The (100) surface plane of AgInS2 [Pmn21] (4.1 Å thin film) was studied in r2SCAN, where its electron affinity equals 3.78 eV.
The (11-20) surface plane of MgAcReO6 [P312] (5.2 Å thin film) was studied in PBEsol, where its electron affinity equals 4.67 eV.